DFT results

Within MACE-MPA-0 (machine-learned potential), Rb3Tl2InO6 (C2/m, no. 12) is found to have a V/N of 17.0 Å3/atom. InGa5As5Sb (P3m1) was studied in GFN1-xTB (tight binding), where its V/N equals 25.0 Å3/atom. SrAuSi3 (I4mm, no. 107) was studied in PET-OMAD-S (machine-learned potential), where its V/N equals 19.0 Å3/atom. LuSc3S3O4 (Amm2, no. 38) was studied in hybrid DFT (HSE06), where its V/N equals 14.6 Å3/atom. Within DFT (PBEsol), Ti2RuZn (P4/mmm, no. 123) ([001] axis strained uniaxially by -2%) is found to have a V/N of 14.4 Å3/atom. Within hybrid DFT (HSE06), HfMoSn2S8 (C2/m, no. 12) (under 2 GPa pressure) is found to have a V/N of 22.1 Å3/atom. Within PET-MAD-S 1.6 (machine-learned potential), Ra2LaSbO6 (R-3, no. 148) is found to have a V/N of 16.8 Å3/atom. GaAlSe2 (Pnma, no. 62) was studied in PET-OMat-S (machine-learned potential), where its V/N equals 25.5 Å3/atom. Within PET-MAD-S 1.6+D3(BJ) (machine-learned potential), CsK3RbF5 (Cm, no. 8) is found to have a V/N of 20.7 Å3/atom. Ba5In (P4/mmm, no. 123) ((100) biaxial strain, ε = +1.2%) was studied in DFT (PBEsol), where its V/N equals 52.1 Å3/atom. Ag5Sn2 (P4/mmm, no. 123) was studied in DFT (PBEsol), where its V/N equals 19.8 Å3/atom. LiAgCu (P3m1) was studied in DFT (r2SCAN), where its V/N equals 14.5 Å3/atom. Within HISS+SOC, AgInTeSe (I212121, no. 24) is found to have a V/N of 30.7 Å3/atom. Ta3Pd2 (I4/mmm) (-2% biaxial strain in the (001) plane) was studied in hybrid DFT (HSE06), where its V/N equals 16.5 Å3/atom. La2Al3C (Imm2, no. 44) was studied in MS0, where its V/N equals 21.3 Å3/atom. SnHf2SiO8 (P2/m, no. 10) was studied in vdW-DF3-opt2, where its V/N equals 11.4 Å3/atom. Within r2SCAN+SOC, YSc3 (P63/mmc, no. 194) is found to have a V/N of 26.9 Å3/atom. Within DFT (r2SCAN), Ga2AlN3 (Imm2, no. 44) ((001) biaxial strain, ε = -1%) is found to have a V/N of 11.0 Å3/atom. K2PbI4 (C2/m, no. 12) was studied in DFT (r2SCAN), where its V/N equals 44.3 Å3/atom. Ni5Sb (Cmmm, no. 65) was studied in r2SCAN+rVV10, where its V/N equals 11.7 Å3/atom. Zn3Ga2Se6 (R3, no. 146) was studied in SG4, where its V/N equals 23.3 Å3/atom. YSnN2 (R-3m, no. 166) was studied in PET-OMat-S (machine-learned potential), where its V/N equals 15.0 Å3/atom. Co5In3 (Im-3m, no. 229) was studied in MACE-MPA-0 (machine-learned potential), where its V/N equals 14.3 Å3/atom. HfZr5AuSn (Pmm2) was studied in DFT (PBEsol), where its V/N equals 20.7 Å3/atom. magnesium germanium nitride (I-42d, no. 122) (under 6 GPa pressure) was studied in DFT (r2SCAN), where its V/N equals 11.3 Å3/atom. Nb3W (Pm-3n, no. 223) was studied in hybrid DFT (HSE06), where its V/N equals 17.6 Å3/atom. In4NPAs2 (I-4, no. 82) was studied in hybrid DFT (HSE06), where its V/N equals 23.7 Å3/atom. Within DFT (r2SCAN), Mg3Zn5S7Se (P3m1, no. 156) is found to have a V/N of 21.1 Å3/atom. K3NbO4 (I4/mmm, no. 139) was studied in optB88-vdW, where its V/N equals 16.2 Å3/atom. Within hybrid DFT (HSE06), TiNb3Ru (R3m, no. 160) is found to have a V/N of 16.4 Å3/atom. Ga5PAs4 (I-4m2, no. 119) ((001) biaxial strain, ε = +1.6%) was studied in DFT (r2SCAN), where its V/N equals 22.6 Å3/atom. Al3NPAs (P3m1, no. 156) (under 16 GPa pressure) was studied in DFT (r2SCAN), where its V/N equals 15.5 Å3/atom.